DFT results

Calculations on the (110) surface of Co2GaAl in Fm-3m (thickness t = 4.0 Å) with MACE-MPA-0 (machine-learned potential) yield a surface energy of 1.86 J/m².
With DFT-PBEsol, we obtain for a neutral Ta vacancy (15-fold site) in Ta4Cr3 in P6/mmm (28-atom cell, Cr-rich) a defect formation energy of 4.62 eV.
With DFT-r2SCAN, we obtain for V substituting for Cr in Cr2Mn3Al in P4/mmm (1 in 8) a lattice constant a of 2.816 Å, a lattice constant c of 8.540 Å and a change in volume per atom of 0.607 %.
Calculations on the (010) surface of GaAl2AsSb2 in Cm (thickness t = 8.5 Å) with HSEsol yield a computed smallest direct gap of 1.554 eV.
With DFT-HSE06, we obtain for CsRbTeF6 in P3 a lattice constant a of 6.744 Å and a lattice constant c of 4.510 Å.
With TPSS, we obtain for Ru substituting for Cu in chalcopyrite CuBSe2 in I-42d (1 in 8) (remark: doubtful) a net spin moment of the cell of 0.333 μB and a largest spin moment on one atom of 0.200 μB.
Calculations on neutral Y on the Ba site in Ba2YAg3Bi4 in P-4m2 (30-atom host supercell) with DFT-HSE06 yield a density of states within about 0.4 eV of the Fermi level of 0.351 states/eV per atom.
With DFT-HSE06, we obtain for neutral Pt on the Sb site (site 2 of 3) in Sr2PtNi3Sb4 in P-4m2 (30-atom host supercell) a density of states within about 0.4 eV of the Fermi level of 0.428 states/eV per atom.